According to r2SCAN+D3(BJ)-ATM, N substituting for O (next to 1 Hf and 2 Zr) in HfZr2TiO8 (space group C2/m) (1 in 24) (remark: doubtful: it includes the strain energy of another functional's geometry) has a ΔE_sub of 5.58 eV.

At the r2SCAN+rVV10+SOC level, a Pb-on-Al substitution (site 3 of 4) in TiCo2Ni3Al4 (space group P4mm) (1 in 16) (remark: doubtful: it includes the strain energy of another functional's geometry) shows a ΔE_sub of 3.13 eV.

At the r2SCAN+D4 level, a Sb-on-S substitution in Hg2ZnSTe2 (space group I-4m2) (1 in 5) shows a ΔE_sub of 1.15 eV.

At the PET-MAD-S 1.6 (machine-learned potential) level, Sn substituting for Ga (16-fold site) in Y7Ga3N2 (space group P2/m) (1 in 6) shows a ΔE_sub of -0.81 eV.

According to HSE06+D3(BJ), a Sb-on-Ti substitution in ordered Hf0.8Ti0.2S2 (space group P-3m1) (1 in 4) (remark: doubtful: it includes the strain energy of another functional's geometry) has a ΔE_sub of 3.63 eV.

At the LDA level, a Pb-on-Ga substitution (site 2 of 2) in Ga4Al3P7 (space group Imm2) (1 in 8) (remark: doubtful: it includes the strain energy of another functional's geometry) shows a ΔE_sub of 2.11 eV.

According to r2SCAN, a Pt-on-Fe substitution (site 2 of 2) in Mn3Fe4 (space group R3) (1 in 20) (remark: doubtful: two programs disagree under PBEsol) has a ΔE_sub of -6.18 eV.

According to LAK, a P-on-Se substitution (site 2 of 2) in ScInSe2 (space group R3m) (1 in 14) (remark: doubtful: it includes the strain energy of another functional's geometry) has a ΔE_sub of 1.49 eV.